Relaxed structures from a DFT study of NH2 adsorbed on Ru(0001) precovered with 3.1 Me-amd per nm²

They can include metastable forms and reference structures, such as a clean host or a free molecule. Learned potentials proposed many of the starting structures, and made any amorphous part.

A slab (C20H47N11Ru100), relaxed in rev-vdW-DF2 with the first 50 atoms held:
178
Lattice="13.5531 0 0 -6.7765 11.7373 0 0 0 25" pbc="T T F"
Ru 0 1.565 6
Ru 2.711 1.565 6
Ru 5.421 1.565 6
Ru 8.132 1.565 6
Ru 10.842 1.565 6
Ru -1.355 3.912 6
Ru 1.355 3.912 6
Ru 4.066 3.912 6
Ru 6.777 3.912 6
Ru 9.487 3.912 6
Ru -2.711 6.26 6
Ru 0 6.26 6
Ru 2.711 6.26 6
Ru 5.421 6.26 6
Ru 8.132 6.26 6
Ru -4.066 8.607 6
Ru -1.355 8.607 6
Ru 1.355 8.607 6
Ru 4.066 8.607 6
Ru 6.776 8.607 6
Ru -5.421 10.955 6
Ru -2.711 10.955 6
Ru 0 10.955 6
Ru 2.711 10.955 6
Ru 5.421 10.955 6
Ru 1.355 0.782 8.138
Ru 4.066 0.782 8.138
Ru 6.777 0.782 8.138
Ru 9.487 0.782 8.138
Ru 12.198 0.782 8.138
Ru 0 3.13 8.138
Ru 2.711 3.13 8.138
Ru 5.421 3.13 8.138
Ru 8.132 3.13 8.138
Ru 10.843 3.13 8.138
Ru -1.355 5.477 8.138
Ru 1.355 5.477 8.138
Ru 4.066 5.477 8.138
Ru 6.777 5.477 8.138
Ru 9.487 5.477 8.138
Ru -2.711 7.825 8.138
Ru 0 7.825 8.138
Ru 2.711 7.825 8.138
Ru 5.421 7.825 8.138
Ru 8.132 7.825 8.138
Ru -4.066 10.172 8.138
Ru -1.355 10.172 8.138
Ru 1.355 10.172 8.138
Ru 4.066 10.172 8.138
Ru 6.777 10.172 8.138
Ru 0.001 1.562 10.267
Ru 2.707 1.555 10.262
Ru 5.429 1.571 10.294
Ru 8.131 1.565 10.282
Ru 10.842 1.563 10.262
Ru -1.356 3.91 10.265
Ru 1.349 3.908 10.262
Ru 4.063 3.9 10.273
Ru 6.779 3.896 10.276
Ru 9.484 3.913 10.275
Ru -2.707 6.267 10.273
Ru -0.011 6.274 10.272
Ru 2.707 6.258 10.265
Ru 5.42 6.258 10.262
Ru 8.14 6.264 10.267
Ru -4.06 8.605 10.284
Ru -1.355 8.602 10.297
Ru 1.342 8.603 10.291
Ru 4.066 8.599 10.251
Ru 6.791 8.604 10.283
Ru -5.429 10.95 10.279
Ru -2.711 10.95 10.275
Ru 0.002 10.961 10.295
Ru 2.699 10.955 10.27
Ru 5.436 10.95 10.278
Ru 1.358 0.795 12.3
Ru 4.064 0.782 12.3
Ru 9.514 0.772 12.303
Ru -0.023 3.146 12.303
Ru 10.867 3.148 12.305
Ru -1.364 5.442 12.314
Ru 1.328 5.448 12.302
Ru 4.08 5.406 12.334
Ru 6.828 5.502 12.295
Ru 9.493 5.473 12.313
Ru 2.79 7.816 12.343
Ru 8.12 7.792 12.323
Ru -1.36 10.202 12.317
Ru 4.055 10.195 12.274
Ru 6.787 0.809 12.418
Ru 12.203 0.777 12.411
Ru 2.677 3.11 12.391
Ru 8.15 3.122 12.404
Ru 5.357 3.154 12.367
Ru -2.727 7.829 12.418
Ru 0.048 7.815 12.42
Ru 5.384 7.794 12.351
Ru -4.048 10.172 12.395
Ru 1.365 10.159 12.398
Ru 6.754 10.172 12.395
N 4.072 7.851 14.036
N 4.723 4.421 14.248
H 6.721 5.163 14.343
H 0.396 5.68 14.448
H 2.921 0.49 14.546
N 12.273 0.581 14.514
N 6.738 1.095 14.505
N 8.201 2.902 14.496
N 2.713 3.287 14.479
N 0.615 7.772 14.467
N -2.948 7.976 14.51
N 1.478 9.94 14.489
N -3.783 10.141 14.475
N 6.42 10.179 14.481
H 9.202 0.068 14.594
H 9.825 4.204 14.619
H 7.513 8.393 14.629
H 4.083 8.714 14.593
H 0.984 2.138 14.689
H 11.745 2.593 14.69
H -2.119 6.063 14.681
H 4 7.051 14.672
H -1.302 11.169 14.65
C 3.695 3.96 15.039
C 5.822 5.043 14.992
C 0.739 6.478 15.138
C 1.144 8.816 15.128
C 7.407 2.049 15.159
C -3.361 9.072 15.158
C 2.232 10.935 15.241
C 5.874 11.206 15.152
C -4.14 11.363 15.177
C 5.869 0.234 15.294
C 11.765 1.687 15.317
C 1.611 2.803 15.304
C 9.026 3.82 15.274
C -2.562 6.835 15.329
C 6.896 9.045 15.27
H -5.23 11.434 15.332
H 5.58 6.049 15.379
H 1.787 6.263 15.419
H 8.457 4.698 15.638
H 6.068 8.416 15.65
H 3.215 10.541 15.564
H 5.003 0.791 15.695
H 10.732 1.504 15.668
H 0.966 3.631 15.651
H 6.161 4.411 15.827
H -3.434 6.377 15.836
H 0.113 6.381 16.045
H 9.508 3.335 16.141
H -1.817 7.105 16.097
H 7.512 9.362 16.128
H 1.706 11.298 16.141
H -3.627 11.491 16.143
H -0.385 11.49 16.143
H 12.402 1.906 16.194
H 1.963 2.233 16.183
C 3.701 4.247 16.523
C 1.436 8.681 16.608
C 7.27 2.152 16.667
H 4.097 5.249 16.736
C -3.345 9.067 16.674
C 5.695 11.097 16.655
H 2.468 8.319 16.775
H 2.692 4.184 16.945
H 6.234 1.963 16.978
H 7.563 3.138 17.041
H 5.474 10.065 16.953
H 4.88 11.734 17.014
H 4.338 3.527 17.066
H 0.758 7.968 17.091
H -3.737 8.116 17.059
H -2.314 9.171 17.056
H 1.343 9.643 17.126
H -3.949 9.87 17.103
H 7.9 1.403 17.179
H 6.614 11.4 17.189

A slab (C20H47N11Ru100), relaxed in rev-vdW-DF2 with the first 50 atoms held:
178
Lattice="13.5531 0 0 -6.7765 11.7373 0 0 0 25" pbc="T T F"
Ru 0 1.565 6
Ru 2.711 1.565 6
Ru 5.421 1.565 6
Ru 8.132 1.565 6
Ru 10.842 1.565 6
Ru -1.355 3.912 6
Ru 1.355 3.912 6
Ru 4.066 3.912 6
Ru 6.777 3.912 6
Ru 9.487 3.912 6
Ru -2.711 6.26 6
Ru 0 6.26 6
Ru 2.711 6.26 6
Ru 5.421 6.26 6
Ru 8.132 6.26 6
Ru -4.066 8.607 6
Ru -1.355 8.607 6
Ru 1.355 8.607 6
Ru 4.066 8.607 6
Ru 6.776 8.607 6
Ru -5.421 10.955 6
Ru -2.711 10.955 6
Ru 0 10.955 6
Ru 2.711 10.955 6
Ru 5.421 10.955 6
Ru 1.355 0.782 8.138
Ru 4.066 0.782 8.138
Ru 6.777 0.782 8.138
Ru 9.487 0.782 8.138
Ru 12.198 0.782 8.138
Ru 0 3.13 8.138
Ru 2.711 3.13 8.138
Ru 5.421 3.13 8.138
Ru 8.132 3.13 8.138
Ru 10.843 3.13 8.138
Ru -1.355 5.477 8.138
Ru 1.355 5.477 8.138
Ru 4.066 5.477 8.138
Ru 6.777 5.477 8.138
Ru 9.487 5.477 8.138
Ru -2.711 7.825 8.138
Ru 0 7.825 8.138
Ru 2.711 7.825 8.138
Ru 5.421 7.825 8.138
Ru 8.132 7.825 8.138
Ru -4.066 10.172 8.138
Ru -1.355 10.172 8.138
Ru 1.355 10.172 8.138
Ru 4.066 10.172 8.138
Ru 6.777 10.172 8.138
Ru 4.066 8.6 10.25
Ru 0 1.563 10.268
Ru 2.709 1.557 10.262
Ru 5.43 1.572 10.293
Ru 8.13 1.566 10.284
Ru 10.843 1.564 10.263
Ru -1.357 3.911 10.267
Ru 1.349 3.909 10.261
Ru 4.063 3.899 10.274
Ru 6.779 3.896 10.278
Ru 9.483 3.913 10.278
Ru -2.705 6.269 10.275
Ru -0.007 6.274 10.274
Ru 2.706 6.257 10.263
Ru 5.421 6.259 10.262
Ru 8.14 6.264 10.268
Ru -4.063 8.602 10.283
Ru -1.358 8.6 10.301
Ru 1.339 8.604 10.292
Ru 6.789 8.603 10.282
Ru -5.43 10.951 10.275
Ru -2.709 10.954 10.271
Ru 0.003 10.961 10.293
Ru 2.699 10.955 10.27
Ru 5.435 10.952 10.277
Ru 1.36 0.795 12.3
Ru 4.066 0.785 12.3
Ru 9.514 0.772 12.303
Ru -0.023 3.155 12.304
Ru 10.866 3.151 12.307
Ru -1.357 5.447 12.317
Ru 4.081 5.406 12.332
Ru 1.336 5.452 12.299
Ru 6.83 5.502 12.296
Ru 9.497 5.472 12.316
Ru 2.787 7.811 12.341
Ru 8.118 7.793 12.324
Ru -1.362 10.204 12.314
Ru 4.056 10.194 12.272
Ru 6.784 0.803 12.418
Ru 12.203 0.776 12.413
Ru 2.674 3.115 12.393
Ru 8.147 3.119 12.409
Ru 5.355 3.153 12.369
Ru -2.739 7.838 12.427
Ru 0.044 7.818 12.429
Ru 5.381 7.794 12.352
Ru -4.054 10.18 12.372
Ru 1.368 10.158 12.394
Ru 6.749 10.169 12.391
N 4.066 7.838 14.038
N 4.728 4.418 14.247
H 6.73 5.147 14.34
N -3.869 10.2 14.444
N 12.289 0.572 14.516
N 6.735 1.062 14.511
N 8.184 2.883 14.504
N 2.699 3.318 14.481
N 0.536 7.822 14.495
N -3.007 8.048 14.515
N 1.514 9.938 14.483
N 6.437 10.171 14.48
H 1.592 0.071 14.559
H 9.151 0.108 14.571
H 9.816 4.172 14.635
H -0.147 5.842 14.648
H 7.536 8.386 14.621
H 4.074 8.696 14.601
H -1.27 11.111 14.65
H 0.908 2.267 14.676
H 11.749 2.581 14.696
H -2.493 6.037 14.746
H 4 7.034 14.668
C 3.691 3.977 15.039
C 5.83 5.034 14.988
H 3.232 0.465 15.105
C 1.177 8.818 15.129
C -3.335 9.191 15.135
C -4.313 11.409 15.111
C 7.4 2.02 15.166
H 1.536 6.073 15.174
C 0.523 6.532 15.181
C 2.289 10.943 15.2
C 5.896 11.198 15.154
C 5.922 0.154 15.308
C 11.777 1.675 15.322
C 1.575 2.878 15.303
C 9.013 3.794 15.286
C 6.916 9.034 15.264
H 5.594 6.041 15.376
C -2.735 6.903 15.378
H 3.32 10.601 15.41
H 8.452 4.678 15.65
H 6.089 8.403 15.641
H 10.747 1.486 15.677
H 0.983 3.732 15.678
H 5.072 0.675 15.786
H 6.167 4.401 15.824
H -3.62 6.641 15.99
H -1.885 7.072 16.06
H 7.535 9.347 16.123
H -0.278 11.384 16.103
H 12.416 1.896 16.198
H 1.9 2.264 16.163
H 9.489 3.305 16.154
H 0.182 6.588 16.23
H -4.649 11.241 16.151
H 1.828 11.251 16.156
C 3.703 4.271 16.52
C 1.573 8.611 16.578
C -3.071 9.315 16.622
C 7.272 2.11 16.674
H 4.079 5.284 16.724
H 2.268 7.76 16.665
C 5.727 11.092 16.657
H -2.071 8.921 16.855
H 6.241 1.902 16.99
H 2.702 4.187 16.955
H 2.062 9.486 17.013
H 5.521 10.058 16.96
H -3.106 10.354 16.962
H 4.905 11.719 17.018
H 7.551 3.098 17.054
H 4.364 3.571 17.059
H 7.915 1.367 17.178
H 0.696 8.37 17.199
H -3.794 8.731 17.217
H 6.644 11.41 17.185

A slab (C20H47N11Ru100), relaxed in rev-vdW-DF2 with the first 50 atoms held:
178
Lattice="13.5531 0 0 -6.7765 11.7373 0 0 0 25" pbc="T T F"
Ru 0 1.565 6
Ru 2.711 1.565 6
Ru 5.421 1.565 6
Ru 8.132 1.565 6
Ru 10.842 1.565 6
Ru -1.355 3.912 6
Ru 1.355 3.912 6
Ru 4.066 3.912 6
Ru 6.777 3.912 6
Ru 9.487 3.912 6
Ru -2.711 6.26 6
Ru 0 6.26 6
Ru 2.711 6.26 6
Ru 5.421 6.26 6
Ru 8.132 6.26 6
Ru -4.066 8.607 6
Ru -1.355 8.607 6
Ru 1.355 8.607 6
Ru 4.066 8.607 6
Ru 6.776 8.607 6
Ru -5.421 10.955 6
Ru -2.711 10.955 6
Ru 0 10.955 6
Ru 2.711 10.955 6
Ru 5.421 10.955 6
Ru 1.355 0.782 8.138
Ru 4.066 0.782 8.138
Ru 6.777 0.782 8.138
Ru 9.487 0.782 8.138
Ru 12.198 0.782 8.138
Ru 0 3.13 8.138
Ru 2.711 3.13 8.138
Ru 5.421 3.13 8.138
Ru 8.132 3.13 8.138
Ru 10.843 3.13 8.138
Ru -1.355 5.477 8.138
Ru 1.355 5.477 8.138
Ru 4.066 5.477 8.138
Ru 6.777 5.477 8.138
Ru 9.487 5.477 8.138
Ru -2.711 7.825 8.138
Ru 0 7.825 8.138
Ru 2.711 7.825 8.138
Ru 5.421 7.825 8.138
Ru 8.132 7.825 8.138
Ru -4.066 10.172 8.138
Ru -1.355 10.172 8.138
Ru 1.355 10.172 8.138
Ru 4.066 10.172 8.138
Ru 6.777 10.172 8.138
Ru 0 1.564 10.269
Ru 2.71 1.556 10.262
Ru 5.43 1.571 10.293
Ru 8.131 1.566 10.283
Ru 10.843 1.563 10.263
Ru -1.357 3.911 10.266
Ru 1.349 3.908 10.263
Ru 4.062 3.899 10.274
Ru 6.779 3.896 10.277
Ru 9.483 3.913 10.277
Ru -2.706 6.268 10.275
Ru -0.011 6.274 10.273
Ru 2.707 6.258 10.265
Ru 5.42 6.258 10.262
Ru 8.14 6.264 10.268
Ru -4.063 8.603 10.283
Ru -1.357 8.6 10.3
Ru 1.341 8.603 10.291
Ru 4.065 8.599 10.25
Ru 6.789 8.603 10.281
Ru -5.43 10.95 10.275
Ru -2.709 10.954 10.271
Ru 0.003 10.962 10.293
Ru 2.698 10.956 10.269
Ru 5.435 10.952 10.277
Ru 1.361 0.794 12.3
Ru 4.066 0.783 12.302
Ru 9.514 0.772 12.303
Ru 10.866 3.149 12.307
Ru -0.025 3.151 12.304
Ru -1.365 5.445 12.316
Ru 1.328 5.449 12.302
Ru 4.082 5.406 12.332
Ru 6.828 5.502 12.295
Ru 9.496 5.474 12.316
Ru 2.789 7.815 12.343
Ru 5.383 7.793 12.35
Ru 8.118 7.791 12.323
Ru -1.359 10.204 12.314
Ru 4.054 10.195 12.272
Ru 6.787 0.806 12.42
Ru 12.203 0.775 12.413
Ru 2.675 3.112 12.394
Ru 8.149 3.121 12.407
Ru 5.355 3.152 12.369
Ru -2.733 7.838 12.423
Ru 0.047 7.817 12.423
Ru -4.053 10.178 12.375
Ru 1.366 10.159 12.396
Ru 6.749 10.168 12.391
N 4.074 7.845 14.036
N 4.725 4.419 14.249
H 6.722 5.165 14.341
N -3.871 10.184 14.448
H 1.595 0.062 14.549
N 12.283 0.566 14.517
N 6.745 1.077 14.511
N 8.196 2.897 14.502
N 2.699 3.313 14.481
H 0.356 5.693 14.453
N 0.614 7.78 14.474
N -2.949 8.055 14.514
N 1.496 9.939 14.486
N 6.432 10.165 14.48
H 9.21 0.073 14.59
H 9.817 4.205 14.625
H 7.533 8.382 14.62
H 4.091 8.706 14.595
H 0.905 2.268 14.672
H 11.744 2.576 14.697
H -2.278 6.087 14.732
H 4.007 7.043 14.67
H -1.279 11.141 14.651
C 3.694 3.967 15.041
C 5.826 5.036 14.991
C 0.723 6.482 15.141
C 1.163 8.816 15.128
C -3.311 9.185 15.137
C -4.331 11.385 15.122
H 3.219 0.435 15.155
C 7.413 2.034 15.165
C 2.267 10.928 15.229
C 5.888 11.192 15.153
C 5.912 0.186 15.307
C 11.772 1.669 15.323
C 1.58 2.865 15.304
C 9.021 3.815 15.281
C 6.913 9.029 15.264
H 5.583 6.037 15.39
H 1.771 6.247 15.407
C -2.59 6.929 15.367
H 3.263 10.537 15.513
H 6.088 8.396 15.641
H 10.741 1.481 15.679
H 0.995 3.715 15.7
H 8.453 4.69 15.652
H 5.061 0.721 15.768
H 6.172 4.397 15.819
H -3.452 6.592 15.976
H 9.509 3.326 16.142
H 0.107 6.393 16.055
H -1.758 7.162 16.052
H 7.533 9.342 16.122
H -4.702 11.201 16.146
H -0.305 11.419 16.117
H 12.411 1.89 16.199
H 1.908 2.235 16.151
H 1.768 11.274 16.152
C 3.717 4.241 16.527
C 1.479 8.684 16.604
C -3.056 9.31 16.625
C 7.289 2.127 16.674
H 4.077 5.257 16.741
C 5.717 11.085 16.657
H 2.535 8.393 16.756
H -2.029 8.989 16.855
H 6.261 1.914 16.995
H 4.398 3.545 17.047
H 2.724 4.132 16.972
H 5.519 10.05 16.961
H -3.167 10.338 16.981
H 4.889 11.706 17.015
H 7.565 3.117 17.05
H 0.856 7.926 17.09
H 1.329 9.635 17.13
H 7.939 1.389 17.177
H -3.732 8.665 17.21
H 6.63 11.412 17.186

A slab (C20H47N11Ru100), relaxed in rev-vdW-DF2 with the first 50 atoms held:
178
Lattice="13.5531 0 0 -6.7765 11.7373 0 0 0 25" pbc="T T F"
Ru 0 1.565 6
Ru 2.711 1.565 6
Ru 5.421 1.565 6
Ru 8.132 1.565 6
Ru 10.842 1.565 6
Ru -1.355 3.912 6
Ru 1.355 3.912 6
Ru 4.066 3.912 6
Ru 6.777 3.912 6
Ru 9.487 3.912 6
Ru -2.711 6.26 6
Ru 0 6.26 6
Ru 2.711 6.26 6
Ru 5.421 6.26 6
Ru 8.132 6.26 6
Ru -4.066 8.607 6
Ru -1.355 8.607 6
Ru 1.355 8.607 6
Ru 4.066 8.607 6
Ru 6.776 8.607 6
Ru -5.421 10.955 6
Ru -2.711 10.955 6
Ru 0 10.955 6
Ru 2.711 10.955 6
Ru 5.421 10.955 6
Ru 1.355 0.782 8.138
Ru 4.066 0.782 8.138
Ru 6.777 0.782 8.138
Ru 9.487 0.782 8.138
Ru 12.198 0.782 8.138
Ru 0 3.13 8.138
Ru 2.711 3.13 8.138
Ru 5.421 3.13 8.138
Ru 8.132 3.13 8.138
Ru 10.843 3.13 8.138
Ru -1.355 5.477 8.138
Ru 1.355 5.477 8.138
Ru 4.066 5.477 8.138
Ru 6.777 5.477 8.138
Ru 9.487 5.477 8.138
Ru -2.711 7.825 8.138
Ru 0 7.825 8.138
Ru 2.711 7.825 8.138
Ru 5.421 7.825 8.138
Ru 8.132 7.825 8.138
Ru -4.066 10.172 8.138
Ru -1.355 10.172 8.138
Ru 1.355 10.172 8.138
Ru 4.066 10.172 8.138
Ru 6.777 10.172 8.138
Ru 0.005 1.569 10.265
Ru 2.702 1.569 10.272
Ru 5.445 1.573 10.266
Ru 8.139 1.555 10.262
Ru 10.83 1.564 10.262
Ru -1.354 3.92 10.288
Ru 1.367 3.903 10.282
Ru 4.069 3.912 10.274
Ru 6.776 3.913 10.282
Ru 9.486 3.915 10.277
Ru 2.708 6.246 10.266
Ru 8.134 6.249 10.275
Ru -2.71 6.256 10.303
Ru -0.009 6.251 10.284
Ru 5.424 6.262 10.27
Ru -4.05 8.618 10.272
Ru -1.359 8.605 10.257
Ru 1.342 8.619 10.268
Ru 4.074 8.613 10.264
Ru 6.768 8.619 10.255
Ru -2.714 10.944 10.285
Ru 0.002 10.948 10.273
Ru 2.711 10.95 10.283
Ru -5.413 10.96 10.284
Ru 5.427 10.952 10.268
Ru 4.119 0.756 12.281
Ru 6.773 0.762 12.304
Ru 9.482 0.79 12.3
Ru 12.204 0.779 12.283
Ru 0.024 3.133 12.311
Ru -2.699 7.843 12.319
Ru 2.753 7.825 12.26
Ru 5.441 7.846 12.301
Ru 8.129 7.857 12.289
Ru -1.345 10.165 12.321
Ru 6.763 10.157 12.306
Ru 1.347 0.792 12.402
Ru 2.761 3.144 12.373
Ru 5.381 3.122 12.359
Ru 8.118 3.087 12.398
Ru 10.877 3.104 12.364
Ru -1.417 5.453 12.438
Ru 1.351 5.521 12.368
Ru 4.08 5.495 12.389
Ru 6.819 5.519 12.364
Ru 9.421 5.512 12.372
Ru 0.023 7.779 12.373
Ru -4.078 10.194 12.426
Ru 1.373 10.178 12.41
Ru 4.076 10.17 12.409
N 0.941 6.796 14.014
N 4.195 3.058 14.246
N 8.021 5.531 14.248
H 4.021 0.924 14.322
H 8.276 7.656 14.324
N 11.205 3.025 14.424
N 1.351 0.692 14.498
H 11.99 1.069 14.504
N 7.993 3.225 14.501
N 4.129 5.364 14.481
H 1.666 7.298 14.539
N 1.587 10.143 14.511
N 3.918 10.15 14.511
N -4.228 10.435 14.526
H 0.27 2.488 14.56
N -1.778 5.263 14.56
H 7.951 1.149 14.729
H 10.241 1.173 14.735
H 0.359 6.288 14.683
H 3.989 7.436 14.668
H -3.163 8.659 14.682
H -0.472 10.465 14.665
H 5.98 10.489 14.657
H -1.53 7.325 14.777
C 11.185 1.69 14.977
C 4.257 1.792 14.978
C 4.184 4.178 15.045
C 7.982 6.8 14.976
C 7.947 4.417 15.052
C -2.07 4.101 15.162
C 2.754 10.062 15.167
C -4.832 11.437 15.175
C 0.817 1.82 15.251
C 4.046 6.55 15.322
C -3.506 9.467 15.34
C 0.361 10.125 15.305
C 5.149 10.147 15.298
H 5.258 1.591 15.389
C 7.92 2.05 15.361
C -1.774 6.457 15.405
H 6.977 7.04 15.365
H 1.614 2.441 15.704
H 0.102 9.109 15.661
H 5.421 9.137 15.662
H 3.515 1.739 15.79
H 8.712 6.83 15.804
H -2.606 9.908 15.813
H 6.985 2.018 15.947
H -2.761 6.644 15.866
H 0.113 1.517 16.044
H 3.154 6.532 15.978
H 4.939 6.676 15.962
H 11.358 1.635 16.066
H 8.762 2.003 16.075
H -4.131 9.023 16.137
H -1.03 6.41 16.226
H 0.41 10.806 16.176
H 5.098 10.83 16.167
C 4.2 4.022 16.547
C 7.799 4.603 16.545
C -2.075 4.023 16.676
C 2.75 9.86 16.671
C -4.819 11.425 16.691
H 6.992 5.314 16.773
H 4.908 3.246 16.866
H 3.203 3.723 16.916
H 10.881 3.182 17.046
H 4.47 4.956 17.05
H 8.72 5.016 16.986
H 1.887 9.261 16.987
H 3.657 9.347 17.008
H 1.552 0.604 17.126
H 7.58 3.663 17.058
H -1.048 3.912 17.067
H -2.487 4.937 17.118
H -5.415 10.578 17.073
H -3.796 11.291 17.075
H 2.695 10.823 17.208
